amorphous SiO2 with 4.1 OH per 100 Å² of surface, reaction C2H2N3* + H* → triazole at a full inhibitor layer of 1,2,4-triazole (bound by triazole + OH* → C2H2N3* + H2O; 3.4 per nm²), cell footprint 1.45 nm² by ωB97M-V//r2SCAN+rVV10 (remark: r2SCAN+rVV10 missed its lab check on layers' densities and losses; a lower path may exist; one patch of a glass that a learned potential made; the products lie above the transition state; the slab has a lower form) => reaction barrier 1.09 eV
Si(111), with one H on each top Si atom, etch step (*Si)SiHCl2 + HCl(g) → *SiH + SiHCl3(g) (HCl breaking the last Si-Si back bond), 1.15 nm² cell by r2SCAN+rVV10 (remark: this method missed its lab check on barriers) => activation energy from the adsorbed state 1.54 eV, transition-state energy relative to the separated reactants 1.33 eV, reverse activation energy relative to the adsorbed products 2.19 eV, largest forward energy span between any two states of the reaction profile, including desorption 1.54 eV